Q: What does r²SCAN+rVV10 give for Ba2CaO2I2 [I4/mmm]?
A: The effective mass of electrons in the (001) plane is 0.74 m_0 and the effective electron mass in the c direction is 0.39 m_0.

Task: estimate the r2SCAN meta-GGA result for tetragonal Cr2P2Sr [I4/mmm].
Answer: DOS(EF) 0.45 per eV per atom